DFT results

1. clean RuAl(110) surface, surface Ru atom (bonded to 6 Al and 4 Ru, and to Cl of the adsorbate; level with the adsorbate-free surface's top heavy atom; one of 2 alike) beside reacted NbCl5 (split into Cl3Nb (on Al and Ru) and 2 × Cl (on Al and Ru)), θ = 1.00 nm⁻²: PBEsol ΔSCF on r²SCAN+rVV10 geometries (remark: its lab check passed, but had no case like this; other products may be lower) core-level Ru 3d5/2 binding-energy shift (relative to the substrate's own line) 0.00 eV